First-principles data

At the r2SCAN meta-GGA level, fluorine diffusion along the CSL heterointerface of Cu(111) and N-terminated TaN(0001) in the WC structure (4:3 coincidence cell, rotation angle 30°, TaN strained by -0.6% and -0.6%) (remark: this method missed its lab check; an idealized interface) shows a relative energy of substitutional F, referenced to the most stable F state there of 0.00 eV and a substitutional fluorine–copper vacancy pair energy relative to the most stable fluorine state there of 0.31 eV.
According to r2SCAN meta-GGA, intergranular diffusion of fluorine along the Σ5(210)[001] symmetrical tilt boundary of bcc molybdenum (remark: this method missed its lab check) has a relative energy of substitutional F, referenced to the most stable F state there of 0.00 eV and an interstitial fluorine energy relative to the most stable fluorine state there of 0.01 eV.
At the RPBE level, F diffusion along the coincidence interface of Cu(111) with β-Si3N4(0001) (matched at 9:1 surface cells, rotated by 0°, Si3N4 strained by -0.3% and -0.3%) (remark: the same calculation in r2SCAN missed its lab check; an idealized interface) shows a relative energy of substitutional F, referenced to the most stable F state there of 0.08 eV, a substitutional fluorine–copper vacancy pair energy relative to the most stable fluorine state there of 0.00 eV and an interstitial fluorine energy relative to the most stable fluorine state there of 0.21 eV.
According to DFT (PBEsol), F diffusion along the coincidence interface of Rh(111) with Si-terminated 3C-SiC(111) (matched at 4:3 surface cells, rotated by 30°, SiC strained by 0.7% and 0.7%) (remark: the same calculation in r2SCAN missed its lab check; an idealized interface) has a relative energy of substitutional F, referenced to the most stable F state there of 0.00 eV, a substitutional fluorine–rhodium vacancy pair energy relative to the most stable fluorine state there of 0.46 eV and an interstitial fluorine energy relative to the most stable fluorine state there of 1.37 eV.